Computed values

compound & system & theory & remark & result \\
\hline
N on O's site with added H near the interface of amorphous SiO2 on amorphous InGaZnO4 (model 2) & 1.5 Å into the amorphous InGaZnO4 from interface 1 & DFT (r2SCAN) & one site in one model; the passivant doesn't stay bonded at the defect; not checked against measurements & binding energy (positive if bound) relative to a free H atom (charge +1 before and after) 3.43 eV \\
defect complex of Sn_In and H near the interface of amorphous HfO$_2$ on amorphous In$_2$O$_3$ & 0.3 Å into the amorphous In2O3 from interface 1 & DFT (r2SCAN) & one site in one model; not checked against measurements & binding energy (positive if bound) relative to a free H atom (charge +1 before and after) 1.77 eV \\
an O vacancy with added H near the interface of amorphous Al2O3 on amorphous InGaZnO4 & 6.4 Å into the amorphous InGaZnO4 from interface 1 & DFT (r2SCAN) & one site in one model; the defect moves or rebonds away from this site; a lower structure may be missing; the passivant doesn't stay bonded at the defect; includes a wider rearrangement of the stack; not checked against measurements & binding energy (positive if bound) relative to a free H atom (Fermi level at the VBM of amorphous InGaZnO4) 4.47 eV; binding energy (positive if bound) relative to a free H atom (Fermi level at mid-gap of amorphous InGaZnO4) 3.71 eV; binding energy (positive if bound) relative to a free H atom (Fermi level at the CBM of amorphous InGaZnO4) 2.96 eV \\
C_Si–H complex near the interface between SiO$_2$ and the polar faces of 4H-SiC & 0.8 Å into the 4H-SiC from interface 1, the Si face, (0001), of 4H-SiC against SiO2 & HISS & one site in one model; includes a wider rearrangement of the stack; the passivant doesn't stay bonded at the defect; its depth differs with its charge; not checked against measurements & binding energy (positive if bound) relative to a free H atom (charge +2 before and after) 2.28 eV; binding energy (positive if bound) relative to a free H atom (Fermi level at the VBM of 4H-SiC) 3.26 eV \\